{"compound": "metal-insulator-metal stack of monoclinic (010) ZrO2 with (001) TiN electrodes and an additional oxygen dose of 5.5 × 10¹⁴ atoms/cm²", "system": "O atom (bonded to 5 Ti at 2.08 to 2.33 Å; 0.1 Å from the defect's centre; in the electrode's outer plane) at an N vacancy (in the electrode's outer plane) in a stack", "method": "r²SCAN ΔSCF", "remark": "atoms' shifts narrowly missed their lab check; one small model of the interface; includes a wider rearrangement of the stack; atoms move off their sites; the oxide's binding energies are probably too high", "core-level O 1s binding energy (from the Fermi level, calibrated to one measured line) [eV]": 530.47}
{"compound": "monoclinic HfO2(010) sandwiched between TiN(001) electrodes", "system": "O atom (bonded to 2 Hf at 1.97 to 2.10 Å and 1 Ti at 2.08 Å; 3.0 Å from the defect's centre; 2.0 Å into the monoclinic HfO2(010) from the electrode's outer plane) at interstitial F (2.0 Å into the monoclinic HfO2(010) from the electrode's outer plane) in a stack", "method": "PBEsol ΔSCF on r²SCAN geometries", "remark": "atoms' shifts narrowly missed their lab check; one small model of the interface; the stack has a lower, rebuilt form; includes a wider rearrangement of the stack; atoms move off their sites; the oxide's binding energies are probably too high", "core-level O 1s binding energy (from the Fermi level, calibrated to one measured line) [eV]": 530.80}
{"compound": "amorphous InGaZnO4 with 6.9 OH per nm²", "system": "surface O atom (bonded to H and Ga, and to In of the adsorbate; 0.4 Å below the adsorbate-free surface's top heavy atom) beside intact adsorbed InCp, coverage 0.86 per nm²", "method": "HSE06 ΔSCF on r²SCAN+rVV10 geometries", "remark": "its lab check passed, but had no case like this; one small patch, and a learned potential made the glass; the surface is metastable, as it has a lower form; partly dissociated, with a bond stretched by over 18%", "core-level O 1s binding energy (from the vacuum level of the adsorbate-free surface, calibrated to one measured line) [eV]": 536.84, "core-level O 1s binding-energy shift (relative to the substrate's own line) [eV]": 2.31}
{"compound": "hydroxylated (111) surface of MgO with a bridging OH coverage of 13.1 nm⁻²", "system": "surface O atom (bonded to H and 3 Mg, and to Al of the adsorbate; 0.2 Å above the adsorbate-free surface's top heavy atom; one of 3 alike) beside intact adsorbed AlCl3, coverage 1.09 per nm²", "method": "r²SCAN ΔSCF on r²SCAN+rVV10 geometries", "remark": "its lab check passed, but had no case like this", "core-level O 1s binding energy (from the vacuum level of the adsorbate-free surface, calibrated to one measured line) [eV]": 534.65, "core-level O 1s binding-energy shift (relative to the substrate's own line) [eV]": 2.42, "initial-state part of the O 1s shift (relative to the substrate's own line) [eV]": 1.84, "final-state (screening) part of the O 1s shift (relative to the substrate's own line) [eV]": 0.58}
{"compound": "non-crystalline SiO2 carrying 4.1 OH per nm² of surface", "system": "O atom (bonded to Mo) of intact adsorbed MoOCl4, coverage 0.69 per nm²", "method": "r²SCAN ΔSCF on r²SCAN+rVV10 geometries", "remark": "its lab check passed, but had no case like this; one small patch, and a learned potential made the glass; the surface is metastable, as it has a lower form", "core-level O 1s binding energy (from the vacuum level of the adsorbate-free surface, calibrated to one measured line) [eV]": 537.98, "core-level O 1s binding-energy shift (relative to the substrate's own line) [eV]": -0.22, "initial-state part of the O 1s shift (relative to the substrate's own line) [eV]": 1.51, "final-state (screening) part of the O 1s shift (relative to the substrate's own line) [eV]": -1.73}
{"compound": "hydroxylated monoclinic HfO2(-111), with 2.3 terminal OH and 2.3 bridging OH per nm²", "system": "surface O atom (bonded to Hf, and to Hf of the adsorbate; accepting an H bond from O; level with the adsorbate-free surface's top heavy atom) beside the adsorbed product of the step O-H* + Hf(OtBu)4 → O-Hf(OtBu)3* + tBuOH, coverage 0.76 per nm²", "method": "r²SCAN ΔSCF on r²SCAN+rVV10 geometries", "remark": "its lab check passed, but had no case like this; the product may have lower forms", "core-level O 1s binding energy (from the vacuum level of the adsorbate-free surface, calibrated to one measured line) [eV]": 534.90, "core-level O 1s binding-energy shift (relative to the substrate's own line) [eV]": -0.30, "initial-state part of the O 1s shift (relative to the substrate's own line) [eV]": -0.35, "final-state (screening) part of the O 1s shift (relative to the substrate's own line) [eV]": 0.05}
{"compound": "clean (110) surface of InP", "system": "O atom (bonded to C, and to In of the surface) of intact adsorbed acetic acid, coverage 0.68 per nm²", "method": "PBEsol ΔSCF on r²SCAN+rVV10 geometries", "remark": "its lab check passed, but had no case like this; less sure, as electrons probably drifted into a level that the hole pulls down", "core-level O 1s binding energy (from the vacuum level of the adsorbate-free surface, calibrated to one measured line) [eV]": 537.56}
{"compound": "bare Mo(110) surface", "system": "O atom (bonded to 3 Mo of the surface; one of 2 alike) of reacted RuO4 (split into ORu (on Mo) and 3 × O (on Mo)), coverage 0.89 per nm²", "method": "PBEsol ΔSCF on r²SCAN+rVV10 geometries", "remark": "its lab check passed, but had no case like this; other products may be lower", "core-level O 1s binding energy (from the Fermi level, calibrated to one measured line) [eV]": 530.43}
{"compound": "Ru(0001), with a quarter layer of O in hcp hollows (2×2)", "system": "surface O atom (bonded to 3 Ru, and to Si of the adsorbate; 0.2 Å above the adsorbate-free surface's top heavy atom) beside intact adsorbed Si2Cl6, coverage 0.99 per nm²", "method": "r²SCAN ΔSCF on r²SCAN+rVV10 geometries", "remark": "its lab check passed, but had no case like this; at best metastable, as a reacted form is lower", "core-level O 1s binding energy (from the Fermi level, calibrated to one measured line) [eV]": 530.73}
{"compound": "hydroxylated α-Al2O3(0001), with 15.3 bridging OH per nm²", "system": "surface O atom (bonded to H and 2 Al, and to Br of the adsorbate; donating 2 H bonds to O; 0.1 Å above the adsorbate-free surface's top heavy atom) beside intact adsorbed BrF3, coverage 0.73 per nm²", "method": "r²SCAN ΔSCF on r²SCAN+rVV10 geometries", "remark": "its lab check passed, but had no case like this", "core-level O 1s binding energy (from the vacuum level of the adsorbate-free surface, calibrated to one measured line) [eV]": 536.11, "core-level O 1s binding-energy shift (relative to the substrate's own line) [eV]": 1.87, "initial-state part of the O 1s shift (relative to the substrate's own line) [eV]": 2.06, "final-state (screening) part of the O 1s shift (relative to the substrate's own line) [eV]": -0.19}
{"compound": "pristine NiSi(010) in the Pnma setting with b as the smallest lattice parameter", "system": "O atom (bonded to H and O, and to Si of the surface) of intact adsorbed H2O2, coverage 0.89 per nm²", "method": "PBEsol ΔSCF on r²SCAN+rVV10 geometries", "remark": "its lab check passed, but had no case like this; the thin slab distorts; the surface is metastable, as it has a lower form; at best metastable, as a reacted form is lower", "core-level O 1s binding energy (from the Fermi level, calibrated to one measured line) [eV]": 533.61}
{"compound": "clean (100) surface of TiN", "system": "O atom (bonded to Ti of the surface; one of 3 alike) of reacted O3 (split into 3 × O (on Ti)), coverage 0.86 per nm²", "method": "PBEsol ΔSCF on r²SCAN+rVV10 geometries", "remark": "its lab check passed, but had no case like this; other products may be lower", "core-level O 1s binding energy (from the Fermi level, calibrated to one measured line) [eV]": 528.83}
{"compound": "bare RuAl(110)", "system": "O atom (bonded to C and Si, and to Ru of the surface) of intact adsorbed SiMe3(OMe), coverage 1.00 per nm²", "method": "PBEsol ΔSCF on r²SCAN+rVV10 geometries", "remark": "its lab check passed, but had no case like this; at best metastable, as a reacted form is lower", "core-level O 1s binding energy (from the Fermi level, calibrated to one measured line) [eV]": 532.72}
{"compound": "H-covered Si(100)-p(2×1) with all dimers doubly occupied (one H per dimer Si)", "system": "O atom (in C2H4O2; bonded to H and C) of reacted acetic acid (inserted into a surface Si-Si bond), coverage 0.85 per nm²", "method": "r²SCAN ΔSCF on r²SCAN+rVV10 geometries", "remark": "other products may be lower", "core-level O 1s binding energy (from the vacuum level of the adsorbate-free surface, calibrated to one measured line) [eV]": 537.61}
{"compound": "hydroxylated monoclinic ZrO2(-111), with 4.5 bridging OH per nm²", "system": "surface O atom (bonded to H and 2 Zr; 0.3 Å below the surface's top heavy atom; one of 3 alike)", "method": "PBEsol ΔSCF on r²SCAN+rVV10 geometries", "remark": "its lab check passed, but had no case like this", "core-level O 1s binding energy (from the vacuum level, calibrated to one measured line) [eV]": 536.25, "core-level O 1s binding-energy shift (relative to the substrate's own line) [eV]": 1.42}
{"compound": "hydroxylated (010) face of beta-Ga2O3 bearing 5.8 terminal and 5.8 bridging OH groups per square nanometer", "system": "surface O atom (bonded to H and 2 Ga, and to Hf of the adsorbate; donating an H bond to O; 1.8 Å below the adsorbate-free surface's top heavy atom) beside the adsorbed product of the step O-H* + Hf(NMe2)4 → O-Hf(NMe2)3* + HNMe2, coverage 0.73 per nm²", "method": "HSE06 ΔSCF on r²SCAN+rVV10 geometries", "remark": "its lab check passed, but had no case like this; the product may have lower forms", "core-level O 1s binding energy (from the vacuum level of the adsorbate-free surface, calibrated to one measured line) [eV]": 537.32, "core-level O 1s binding-energy shift (relative to the substrate's own line) [eV]": 1.56}
{"compound": "clean (10-10) surface of AlN", "system": "O atom (bonded to C, and to Al of the surface) of intact adsorbed acetylacetone (enol), coverage 1.08 per nm²", "method": "PBEsol ΔSCF on r²SCAN+rVV10 geometries", "remark": "its lab check passed, but had no case like this; at best metastable, as a reacted form is lower", "core-level O 1s binding energy (from the vacuum level of the adsorbate-free surface, calibrated to one measured line) [eV]": 536.42}
{"compound": "bare h-La2O3(0001)", "system": "surface O atom (bonded to 2 La, and to Hf of the adsorbate; 0.9 Å above the adsorbate-free surface's top heavy atom) beside the adsorbed product of the step HfCl4 → HfCl3* + Cl*, coverage 0.83 per nm²", "method": "HSE06 ΔSCF on r²SCAN+rVV10 geometries", "remark": "its lab check passed, but had no case like this; the product may have lower forms; a little less sure, as it converged slowly", "core-level O 1s binding energy (from the vacuum level of the adsorbate-free surface, calibrated to one measured line) [eV]": 534.39}
{"compound": "dimer-reconstructed Si0.5Ge0.5(100) bearing OH on Si and H on Ge in all dimers, in an alternating left-right pattern along the row", "system": "O atom (in ClMoO2; bonded to Mo; accepting an H bond from O; one of 2 alike) of the adsorbed product of the step O-H* + MoO2Cl2 → O-MoO2Cl* + HCl, coverage 0.82 per nm²", "method": "r²SCAN ΔSCF on r²SCAN+rVV10 geometries", "remark": "its lab check passed, but had no case like this; one random arrangement of the alloy; the product may have lower forms; less sure, as electrons probably drifted into a level that the hole pulls down", "core-level O 1s binding energy (from the vacuum level of the adsorbate-free surface, calibrated to one measured line) [eV]": 535.50}
{"compound": "adsorbate-free (111) surface of CoSi2 with Si/Co/Si as its top three atomic layers", "system": "O atom (in C2H3O; bonded to C, and to Si of the surface) of reacted acetic acid (split into C2H3O (on Co and Si) and OH (on Si)), coverage 0.91 per nm²", "method": "RPBE ΔSCF on r²SCAN+rVV10 geometries", "remark": "its lab check passed, but had no case like this; other products may be lower", "core-level O 1s binding energy (from the Fermi level, calibrated to one measured line) [eV]": 531.71}